First-principles data

compound	space group	functional	spectral width of the hyperbolic regime [eV]	average interband contribution to Im(ε) in the 800–2500 nm range
hexagonal SrNiAs (strontium nickel arsenide)	P-6m2	r2SCAN meta-GGA	0.42	13
orthorhombic intermetallic BaY5Ag6	Cmmm	r2SCAN meta-GGA	0.00	29
rhombohedral intermetallic MgPd4GaAl2	R-3m	r2SCAN meta-GGA	0.00	14
Mg5Au3	P63/mcm	r2SCAN meta-GGA	0.00	65
tetragonal intermetallic Mg9InGa2	P4/mmm	r2SCAN meta-GGA	0.00	41
tetragonal intermetallic Mg4NbRh5	P4/mmm	r2SCAN meta-GGA	0.00	41
Pt2CuSn	Pmmn	r2SCAN meta-GGA	0.00	13
orthorhombic intermetallic CaMg6In6	Immm	r2SCAN meta-GGA	0.00	66
CaLaCu2Si2	P-3m1	r2SCAN meta-GGA	0.00	29
hexagonal intermetallic VRh3	P6_3/mmc	r2SCAN meta-GGA	0.00	48
YNi2Al2	I4/mmm	r2SCAN meta-GGA	0.00	32
rhombohedral intermetallic Mg2Zn17	R-3m	r2SCAN meta-GGA	0.00	77
monoclinic Sr3Rh2Sb4 (strontium rhodium antimonide)	C2/m	r²SCAN+rVV10	0.00	25
tetragonal Ba2Pt3CuGe4 (barium platinum copper germanide)	P-4m2	r2SCAN meta-GGA	0.00	34
monoclinic intermetallic Mg2HfPd8	C2/m	r2SCAN meta-GGA	0.00	39
tetragonal PdCuAs (palladium copper arsenide)	I4mm	r2SCAN meta-GGA	0.00	21
orthorhombic intermetallic Sc5IrPt2	Pbam	r2SCAN meta-GGA	0.00	34
Sc3Ni2Al4	P-6	r2SCAN meta-GGA	0.44	33
tetragonal Hf4TaN4 (hafnium tantalum nitride)	I4/m	r2SCAN meta-GGA	0.00	39
Pd3Ge	Immm	r2SCAN meta-GGA	0.00	26
Nb5Pt	Cmmm	r2SCAN meta-GGA	0.00	74
La2Rh4GaSi3	P-4m2	r2SCAN meta-GGA	0.00	40
orthorhombic intermetallic MgAg3Zn4	Immm	r2SCAN meta-GGA	0.00	18
hexagonal BaPd6Sb4 (barium palladium antimonide)	P-6m2	r2SCAN meta-GGA	0.00	41